## bare monoclinic HfO2(001), surface Hf atom (bonded to 6 O; 0.8 Å below the adsorbate-free surface's top heavy atom) beside intact adsorbed HCOOH, coverage 0.95 per nm²
r2SCAN ΔSCF on r2SCAN+rVV10 geometries results
remark: its lab check passed, but had no case like this; the surface is metastable, as it has a lower form; its calibration, in a metal, may not carry over; at best metastable, as a reacted form is lower; a bond of the surface opens; less sure for a transition metal in a compound
Hf 4f7/2 core-level binding energy (CLBE, from the surface's pre-adsorption vacuum level, aligned to one measured peak): 22.29 eV